Q: What does r²SCAN give for In2Ga2PAs3 (space group F-43m)?
A: The E − E(Cmm2 ordering) is 13.38 meV per atom.